1. α-mercurous molybdate in C2/c, (010) facet: DFT-r2SCAN VBM depth below vacuum 7.12 eV
2. Cu$_{2}$BeO$_{3}$ in I$\bar{4}$m2, temperature: 300: Boltzmann equation in PET-OMat, on a structure that the potential relaxed and DFT didn't relative weight of the Wigner coherence term in κ$_{lat}$ at 300 K (BTE with an ML interatomic potential) 1.00 %, four-phonon scattering rate normalized to the total rate for heat-carrying phonons at 300 K (BTE with MLP force constants) 7.0 %, mean free path above which phonons carry half of the heat at 300 K (Boltzmann transport, machine-learned potential) 73.5 nm, lattice thermal conductivity κ$_{a}$ at 300 K (Boltzmann transport, ML potential) 33.62 W m-1 K-1, κ$_{lat}$ along the b axis at 300 K from the phonon Boltzmann equation with a machine-learned potential 33.62 W m-1 K-1, lattice thermal conductivity κ$_{L}$ in the c direction at 300 K from the phonon BTE with a machine learning interatomic potential 21.16 W m-1 K-1
3. Ca$_{3}$Zn$_{4}$ON$_{4}$ in R$\bar{3}$m: DFT-r2SCAN ΔH$_{f}$ -0.99 eV/atom
4. Mg$_{3}$NbNi$_{8}$Ga$_{3}$Ge in Pm$\bar{3}$m: DFT-r2SCAN ΔH$_{f}$ -0.31 eV/atom
5. Sr$_{2}$Al$_{2}$TiGeO$_{6}$(BO$_{3}$)$_{2}$ in P$\bar{3}$: DFT-r2SCAN ΔH$_{f}$ -2.97 eV/atom
6. GeTa$_{2}$SbS$_{4}$ in P$\bar{3}$m1: vdW-DF3-opt2 magnetic moment per atom 0.00 μ_B/atom
7. CoRu$_{3}$Sb$_{9}$Te$_{3}$ in R3: Boltzmann equation in r2SCAN coherence fraction κ$_{C}$/(κ$_{P}$ + κ$_{C}$) at 300 K from r2SCAN BTE calculations 0.89 %, anisotropy factor κ$_{lat}$(max)/κ$_{lat}$(min) at T = 300 K from the BTE with the r2SCAN meta-GGA 1.13, κ$_{lat}$ along the lowest-conductivity axis (T = 300 K, BTE, r²SCAN) 9.59 W m-1 K-1, mean ratio of phonon line width to phonon frequency at 300 K (DFT-BTE, r2SCAN) 0.34 %, mean κ$_{lat}$ at T = 300 K obtained by solving the phonon Boltzmann equation with r2SCAN force constants 10.00 W m-1 K-1, isotropically averaged lattice contribution to the thermal conductivity for a crystallite size of 50 nm at 300 K (DFT, r2SCAN) 2.9 W m-1 K-1
8. Cs2WSe4 in Pnma, temperature: 300: r2SCAN+rVV10 lattice contribution to the c-axis thermal conductivity at 300 K from Boltzmann transport theory at the r2SCAN level 0.28 W m-1 K-1